| compound | system | theory | remark | result |
|---|---|---|---|---|
| cell of 16 MgO formula units in the NaCl structure with 4 Be substituting for Mg | one quasi-random cell, (001) film clamped to the lattice of NbN, space group P1, pseudocubic axes a ≤ b, single domain at 0 K and fixed strain | r2SCAN+rVV10 with PBEsol's Born charges and ε∞ | not checked against measurements; the rock-salt cell is far from its ideal form; the film keeps a shear from its dopants' order; r2SCAN+rVV10 misses the rise in permittivity seen in real (Be,Mg)O films | out-of-plane εr between E = −1 and +1 MV/cm 7.90; out-of-plane induced polarization at 1 MV/cm (stiffer sense) 0.61 μC/cm²; dielectric energy storage density under 1 MV/cm perpendicular to the film for the stiffer field sign 0.30 J/cm³ |
| (Mg, W) co-doped rutile TiO2 with 1 Mg and 1 W on Ti sites in 16 formula units | lowest-energy arrangement found, fully relaxed cell, space group Fmm2, ideal rutile cell axes a ≤ b, monodomain at 0 K, strain held fixed | GGA-PBEsol | the same calculation in r2SCAN+rVV10 missed its lab check; functionals disagree on how polar it is; seems to include a switch that may be irreversible; the cell is polar, so this may be a frozen ferroelectric's response; undoped rutile TiO2 comes out much too soft | large-signal permittivity along c over ±1 MV/cm 293; field-induced polarization at 1 MV/cm along c (stiffer field polarity) 19.28 μC/cm²; Wst at 1 MV/cm (along c, stiffer sense) 7.62 J/cm³; field-induced polarisation along c at 1 MV/cm, softer sense 32.41 μC/cm²; stored energy density W at E = 1 MV/cm (E ∥ c, softer sense) 10.32 J/cm³ |
| Zr-site-substituted BaZrO3 in the perovskite structure (4 Sn per 8 f.u.) | single SQS cell clamped at its stress-free shape and volume, P2/m space group, pseudocubic setting with a ≤ b ≤ c, one domain, T = 0 K | LDA | not checked against measurements; its symmetry isn't settled | εr along b between E = −1 and +1 MV/cm 29.3; P(1 MV/cm) − P(0) along b 2.51 μC/cm²; ESD at 1 MV/cm along b 1.25 J/cm³ |
| perovskite SrZrO3 with 2 Ta substituting for Zr and 1 Sr vacancy per 8 formula units | stress-free P1 cell, most stable ordering found, pseudocubic frame with a ≤ b ≤ c, single-domain state at 0 K, strain held fixed | GGA-PBEsol | not checked against measurements; the cell is polar, so this may be a frozen ferroelectric's response | εr along b between E = −1 and +1 MV/cm 47.0; polarisation response to a 1 MV/cm field along b, in the less polarisable sense 4.05 μC/cm²; ESD at 1 MV/cm along b (stiffer bias polarity) 2.00 J/cm³; field-induced polarization at 1 MV/cm along b in the softer sense 4.09 μC/cm²; dielectric energy density at 1 MV/cm applied in the more easily polarised sense of the b axis 2.04 J/cm³ |
| 2 Ga_Mg + 2 Li_Mg in 16-formula-unit rock-salt MgO | lowest-energy arrangement found, stress-free, space group P4/mmm, pseudocubic axes with a ≤ b ≤ c, single domain at 0 K, clamped strain | r2SCAN+rVV10 with PBEsol's Born charges and ε∞ | not checked against measurements; r2SCAN+rVV10 misses the rise in permittivity seen in real (Be,Mg)O films | dielectric constant along a between fields of ±1 MV/cm 12.8; P_ind along a at 1 MV/cm 1.05 μC/cm²; energy-storage density W at E = 1 MV/cm (E ∥ a) 0.52 J/cm³ |
| TiO2 (anatase, 16 f.u.) with Ti partially replaced by 1 Pb and 2 Ta | most stable of the configurations tested, unstressed P1 structure, axes as in ideal anatase with a ≤ b, single-domain constant-strain values at 0 K | GGA-PBEsol | the same calculation in r2SCAN+rVV10 missed its lab check; the cell is polar, so this may be a frozen ferroelectric's response | εr along b between E = −1 and +1 MV/cm 50.7; polarisation response to a 1 MV/cm field along b, in the less polarisable sense 4.38 μC/cm²; ESD at 1 MV/cm along b (stiffer bias polarity) 2.16 J/cm³; field-induced polarization at 1 MV/cm along b in the softer sense 4.42 μC/cm²; dielectric energy density at 1 MV/cm applied in the more easily polarised sense of the b axis 2.19 J/cm³ |
| a (001) superlattice of anatase TiO2 and SiO2 | 5 and 1 cation planes in turn, stress-free, space group C2, the ideal anatase cell's axes a ≤ b, single domain at 0 K and fixed strain | LDA | the same calculation in r2SCAN+rVV10 missed its lab check; functionals give different space groups | out-of-plane dielectric constant between fields of ±1 MV/cm 18.4; polarization change ΔP⊥ under 1 MV/cm applied normal to the layers 1.54 μC/cm²; energy-storage density W at E = 1 MV/cm (E ⊥ layers) 0.77 J/cm³ |
| perovskite BaZrO3 with 1 Ca substituting for Zr and 1 O vacancy per 8 formula units | minimum-energy configuration among those sampled, fully optimized, Pm symmetry, a ≤ b ≤ c in pseudocubic notation, monodomain, clamped-cell response at 0 K | r2SCAN+rVV10 with PBEsol's Born charges and ε∞ | not checked against measurements; the cell is polar, so this may be a frozen ferroelectric's response | dielectric constant along a between fields of ±1 MV/cm 44.1; polarization change ΔP along a under 1 MV/cm applied in the dielectrically stiffer sense 3.75 μC/cm²; energy-storage density W at E = 1 MV/cm (E ∥ a, stiffer sense) 1.87 J/cm³; P(1 MV/cm) − P(0) along a in the softer sense 3.88 μC/cm²; dielectric energy density under 1 MV/cm applied in the more polarizable sense along a 1.93 J/cm³ |
| cell of 16 BaO formula units in the NaCl structure with 1 Mg substituting for Ba | single-domain R3m phase at 0 K, strain fixed at the stress-free geometry, pseudocubic a ≤ b ≤ c | r2SCAN+rVV10 with PBEsol's Born charges and ε∞ | not checked against measurements; the cell is polar, so this may be a frozen ferroelectric's response | large-signal permittivity along c over ±1 MV/cm 34.8; field-induced polarization at 1 MV/cm along c (stiffer field polarity) 2.94 μC/cm²; Wst at 1 MV/cm (along c, stiffer sense) 1.46 J/cm³; field-induced polarisation along c at 1 MV/cm, softer sense 3.04 μC/cm²; stored energy density W at E = 1 MV/cm (E ∥ c, softer sense) 1.52 J/cm³ |